Simulation summary

We ran DFT-PBEsol on the (110) surface of ZrAu2Ga (space group Fm-3m) (7.0 Å film) and found that its vacuum work function is 4.46 eV.
We ran DFT-PBEsol on the (100) SrScAs surface (space group I4/mmm, no. 139) (film 8.7 angstroms in thickness) and found that its vacuum work function is 3.08 eV.
When the (110) In5S7 surface (space group C2/m, no. 12) (film 10.8 angstroms in thickness) is calculated with MS-B86bl, the vacuum work function is 5.23 eV.
When the (11-20) HgAs2 surface (space group P-3m1, no. 164) (film 5.5 angstroms in thickness) is calculated with vdW-DF3-opt2, the vacuum work function is 4.47 eV.
When the (100) PdNi4 surface (space group C2/m, no. 12) (film 10.8 angstroms in thickness) is calculated with DFT-PBEsol, the vacuum work function is 4.95 eV.
We ran PBEsol+SOC on the (101) MnAl surface (space group I4_1/amd, no. 141) (film 6.6 angstroms in thickness) and found that its vacuum work function is 4.08 eV.
When the (110) RuPtP surface (space group F-43m, no. 216) (film 3.9 angstroms in thickness) is calculated with DFT-r2SCAN, the vacuum work function is 5.06 eV.
When the neutral As vacancy (V_As) in a sheet of Sb3AsS6 (40 atoms per supercell) is calculated with DFT-r2SCAN (remark: doubtful), the vacuum work function is 5.32 eV.
When the (010) Zr8N2O surface (space group C2/m, no. 12) (film 11.5 angstroms in thickness) is calculated with DFT-PBEsol, the vacuum work function is 3.08 eV.
When the (001) CrAl2 surface (space group I4_1/amd, no. 141) (film 5.8 angstroms in thickness) is calculated with DFT (LDA), the vacuum work function is 4.52 eV.
When the (110) surface of Cs2Pd3S4 (space group Fmmm) (10.8 Å film) is calculated with DFT-HSE06 (remark: doubtful: the run may have ended in a false, metastable or unconverged electronic or spin state), the vacuum work function is 4.12 eV.
We ran DFT-HSE06 on the (001) MnCoGe surface (space group Pnma, no. 62) (film 10.5 angstroms in thickness) (remark: doubtful) and found that its vacuum work function is 4.49 eV.
We ran DFT-r2SCAN on a (010) film of Pt5In (about 12 Å thick, with Cu for the outermost Pt) and found that its vacuum work function is 4.05 eV.
When the (100) U2Ir2In surface (space group P4/mbm, no. 127) (film 3.8 angstroms in thickness) is calculated with TM, the vacuum work function is 3.24 eV.
When the (100) Au4Ag3Sn2 surface (space group C2/m, no. 12) (film 13.1 angstroms in thickness) is calculated with DFT-r2SCAN, the vacuum work function is 4.39 eV.
We ran HISS on the (110) Fe5O8 surface (space group C2/m, no. 12) (film 14.3 angstroms in thickness) (remark: doubtful: this k-mesh is coarse for a metal) and found that its vacuum work function is 6.46 eV.